Formula & Space group & experiment & Method & Shear modulus (Hill average) [GPa] & Young's modulus (Hill average) [GPa] & Elastic constant C11 [GPa] & Elastic constant C12 [GPa] & Elastic constant C44 [GPa] & Poisson's ratio (Hill average) \\
\hline
rock-salt InP & Fm-3m & InP (F-43m): Young's modulus 89 GPa, Poisson's ratio 0.36; InP (zincblende, F-43m): shear modulus 36.5 GPa (isotropic polycrystal average) & PET-OMAD-S (machine-learned potential) & 37.85 & 98.11 & 171.4 & 34.64 & 24.91 & 0.296 \\